scheelite-type PbWO4 [I41/a] / revPBE (remark: of the electrons alone, at long wavelengths) / refraction index 2.13 / birefringence 0.0621 [measured: refractive index 2.36 (scheelite, single crystal, at 420 nm, higher of two principal indices), size of the birefringence 0.08 (stolzite, at 589 nm)]